GeSbP [Pm]
functional: r2SCAN+rVV10
maximum phonon frequency: 376 cm⁻¹
maximum longitudinal phonon frequency at the Gamma point: 376 cm⁻¹
DOS-weighted average phonon frequency ωav: 189 cm⁻¹
TD derived from the average phonon frequency: 362 K
maximum phonon gap: 67 cm⁻¹
vibrational energy at 0 K: 35.1 meV atom⁻¹